{"compound": "rhombohedral InGaSSe2", "space_group": "No. 160", "method": "r2SCAN+D3(BJ)", "V/N [Å3/atom]": 24}
{"compound": "HfSnO4", "space_group": "I-4m2", "method": "r²SCAN", "cell parameter a [Å]": 3.962, "lattice parameter c [Å]": 10.62, "mass per unit volume [g/cm^3]": 7.199, "average nearest-neighbour interatomic distance [Å]": 2.051, "average nearest-neighbor distance around Sn (CN = 6) [Å]": 2.064}
{"compound": "Ta3Si", "space_group": "I4/mmm", "method": "WC", "theoretical VBM–CBM gap [eV]": 0.0, "lab value": "Ta3Si (A15, Pm-3n): band gap = 0 eV (a metal, no gap)"}
{"compound": "hexagonal LaCuPb", "space_group": "No. 186", "method": "optPBE-vdW", "V/N [Å3/atom]": 26}
{"compound": "cubic LiTiRhPb", "space_group": "No. 216", "method": "PET-OMAD-S+D3(BJ) (machine-learned potential)", "lowest zone-center optical phonon frequency (negative if imaginary) [cm^-1]": 177.2}
{"compound": "trigonal CsPbIrH6", "space_group": "No. 156", "method": "PBEsol+SOC", "electron band mass [m_e]": 3.20}
{"compound": "cubic Ta2NbIr", "space_group": "No. 225", "method": "HSE", "formation energy per atom [eV/atom]": -0.5}
{"compound": "rhombohedral Ca2AgO6I", "space_group": "No. 146", "system": "uniaxially strained by +4.5% along [1-100], zero transverse strain", "method": "DD-r2SCANH", "theoretical direct band gap [eV]": 4.216}
{"compound": "Ba2PbF6", "space_group": "Immm", "system": "+0.8% biaxial strain in the (010) plane", "method": "r2SCAN+SOC", "theoretical direct band gap [eV]": 5.274}
{"compound": "tetragonal WPt2", "space_group": "No. 139", "method": "HISS+SOC", "theoretical VBM–CBM gap [eV]": 0.0}
{"compound": "triclinic PdPtTe2O6", "space_group": "No. 2", "method": "rVV10", "bulk modulus B0 [GPa]": 44}
{"compound": "trigonal Mn2Al2Ge", "space_group": "No. 164", "method": "r²SCAN", "theoretical VBM–CBM gap [eV]": 0.0}